formula & space group & case & method & remark & result \\
\hline
bcc Mo(001) / Ru-terminated CsCl-type RuAl(001) junction & - & bottom layer first, strain at most 2.8%, close-packed rows parallel & DFT (PBEsol) & the same calculation in r2SCAN missed its lab check; an idealized interface & work of adhesion (between the lower Mo and the upper RuAl) 7.53 J/m² \\
solid Ga(hmds)2(C7H13N)H (C7H13N has SMILES C1CN2CCC1CC2) & - & crystal of discrete molecules packed in P1̄, 2 f.u. in the primitive cell & rev-vdW-DF2 & - & mean Ga-N bond length 1.994 Å; shortest intermolecular H-H contact 2.08 Å; shortest intermolecular C-H contact 2.77 Å; shortest intermolecular C-C contact 3.58 Å \\
isolated slab with 8 metal-atom layers built from bulk ferroelectric Pca21 Hf₀.₅Zr₀.₅O₂ in the (011) orientation & - & polar axis c, Hf and Zr in alternate planes, with 1 × (O²⁻ added on the positive face and O²⁻ taken off on the negative face) per 37 Å² cell & r2SCAN+rVV10 & not checked against measurements; includes the effect of the field from its faces' net charge; it may have no barrier to the lower form; only metastable & excess stress per face along the cell's 5.25 Å edge (positive if tensile) -2.06 N/m; excess stress per face perpendicular to the cell's 5.25 Å edge (positive if tensile) 5.70 N/m; magnitude of the shear excess stress per face along the cell's 5.25 Å edge 0.26 N/m \\
amorphous mixed oxide of indium, gallium and zinc in the atomic proportions 3:1:1 & - & Ga atom (bonded to 4 O; 3.75 Å from the defect) at interstitial H (charge +1; as a hydroxyl; nearest metals Zn at 2.4 Å, Zn at 2.4 Å, In at 2.6 Å, Zn at 2.8 Å and Zn at 2.9 Å) & r2SCAN meta-GGA & not checked against measurements; a learned potential made the glass; without the cell's charged background, about 0.2 eV higher per unit of positive charge; with the core hole its sign may differ & initial-state Ga 1s binding-energy shift (relative to its element's mean in the defect-free film) 0.14 eV; initial-state Ga 1s binding-energy shift (relative to the same atom without the defect) 0.01 eV \\
interstitial hydrogen near the interface between SiO₂ and Si(110) & - & amorphous SiO₂ layer, 5.2 Å away from interface 2, bonded to 1 oxygen when the charge is +1 and to 1 silicon when it is -1 & HISS & one site in one model; shallow levels aren't counted & stable charge with the Fermi level at the VBM of Si 1 e; stable charge with the Fermi level at the CBM of Si -1 e \\
amorphous mixed oxide of indium, gallium and zinc in the atomic proportions 1:1:4 & - & In atom (with a share of the trapped electrons; neighbours O at 2.16, 2.24 and 2.33 Å; nearest metal Zn at 2.65 Å; 4.11 Å from the defect) at an O vacancy holding one H (charge -1; as H on metal; the missing O was bonded to 1 Ga and 3 Zn; nearest metals Ga at 1.7 Å, Zn at 2.0 Å, Zn at 2.5 Å, Zn at 2.6 Å and Zn at 3.3 Å) & LAK ΔSCF on r2SCAN geometries & not checked against measurements; a learned potential made the glass; it may ionize in a larger cell; metals trap two of the electrons, and in HSE06 such forms are almost never as stable as charge +1; includes a lasting rearrangement of the glass; without the cell's charged background, about 0.2 eV higher per unit of positive charge & core-level In 3d binding-energy shift (relative to its element's mean in the defect-free film) -0.31 eV \\
extra In atom in organosilicate glass (SiCOH) with one methyl group to three Si & - & charge state q = +2, lowest-energy site per supercell, averaged over supercells & r2SCAN meta-GGA & this method missed its lab check; the glass is a bond-switching model & distance from In to its nearest atom 2.28 Å \\
A-La₂O₃ & - & V_O-mediated F_O diffusion, path: the lowest for long-range travel within one plane, charge +3 & HSE06 hybrid DFT & the pair may not be bound; a rival form or path lies close; not checked against measurements & migration volume (positive if pressure raises the barrier) 3.8 Å³; slope of the migration barrier with tensile biaxial strain in the (001) plane -44 meV/%; slope of the migration barrier with tensile strain under uniaxial stress along [100] (minimum over orientations) -18 meV/%; slope of the migration barrier with tensile strain under uniaxial stress along [100] (maximum over orientations) 0 meV/% \\
CH₃CH₂O adsorbed on Ir(111) with an F precoverage of 11.6 nm⁻² & - & in-plane cell area 1.03 nm² & RPBE//rev-vdW-DF2 & the same calculation in rev-vdW-DF2 missed its lab check on clean surfaces & formation energy (against CH4(g), H2O(g) and H2(g)) 2.00 eV; change in adsorption energy from the clean surface (positive if weaker) -0.64 eV \\
fully strained (unrelaxed in-plane) epitaxial Mo layer on Au(110) & - & - & RPBE & the same calculation in r2SCAN+rVV10 missed its lab check on wetting; includes a change of the substrate itself & energy per atom to add monolayer 1 from the unstrained bulk metal (negative if it wets) 2.27 eV; energy per atom to add monolayer 2 from the unstrained bulk metal 0.01 eV; change in surface energy from the first monolayer, against the bulk metal 2.92 J/m²; binding energy per atom of the first monolayer against free atoms (positive if bound) 3.38 eV; energy per atom to bury the first monolayer under the substrate's top layer -0.92 eV \\
hydroxylated monoclinic ZrO₂ (1̄11) surface with a bridging OH density of 4.5 nm⁻² & - & reaction C4H9S* → C4H8 + S* + H* at a full inhibitor layer of butanethiol (bound by BuSH + OH* → C4H9S* + H2O; 3.0 per nm²), A = 1.33 nm² per cell & r2SCAN+rVV10 & - & Bader charge of the reacting O atom at the transition state -1.33 e; Bader charge of the reacting S atom at the transition state -0.95 e; Bader charge of the reacting H atom at the transition state 0.56 e \\
CuAu-ordered GaAlAs2 & P-4m2 & La on Al's site, an ordered alloy & r2SCAN meta-GGA & this charge state isn't settled & distance from the La atom to its nearest neighbour, As (charge 0) 2.77 Å; displacement of the La atom from the lattice site (charge 0) 1.02 Å \\
isolated Ne⁰–Sr⁰ atom pair & - & lowest-energy electronic solution found & scalar-relativistic r2SCAN & - & highest occupied orbital energy (0.2 Å apart) -4.38 eV; highest occupied orbital energy (0.25 Å apart) -3.62 eV; highest occupied orbital energy (0.3 Å apart) -4.73 eV; highest occupied orbital energy (0.35 Å apart) -5.07 eV; highest occupied orbital energy (0.4 Å apart) -4.75 eV; highest occupied orbital energy (0.45 Å apart) -4.49 eV \\
Cu(111) (clean surface) & - & reaction [C5H3N]H* + RuO4 → [C5H3N]ORuO2(OH)* at a full inhibitor layer of pyridine (bound by pyridine → C5H4N* + ½ H2; 4.7 per nm²), in-plane cell area 1.48 nm², pressure of the gas 10 Pa & transition-state theory on rev-vdW-DF2//r2SCAN+rVV10 & not checked against measurements; with estimated vibrations & Arrhenius activation energy of the reaction from the adsorbed state (250 °C) 1.06 eV; log10 of the rate constant of the reaction from the adsorbed state in s⁻¹ (250 °C) 3.0; log10 of the reverse rate constant in s⁻¹ (250 °C) 0.2; log10 of the reaction probability per collision (250 °C) 0.0 \\
TiN & Fm3̄m & Fe diffusion by exchange with a vacancy, Ti-site substitutional–vacancy pair, vacancy also on the Ti site & PBEsol on r2SCAN geometries & the same calculation in r2SCAN missed its lab check & activation energy of diffusion at a fixed vacancy concentration 3.11 eV \\
amorphous SiO₂ film surface with an areal OH density of 4.1/nm² & - & reaction Mo(PhEt)2 → Mo(PhEt)* + PhEt (Mo(PhEt)2 = bis(ethylbenzene)molybdenum), in-plane cell area 1.45 nm², pressure of the gas 10 Pa & transition-state theory on ωB97M-V//r2SCAN+rVV10 & r2SCAN+rVV10 missed its lab check on sticking probabilities; a lower path may exist; from a constrained structure, not a true saddle; one patch of a glass that a learned potential made; the slab has a lower form; with estimated vibrations & log10 of the rate constant of the reaction from the adsorbed state in s⁻¹ (250 °C) -13.8 \\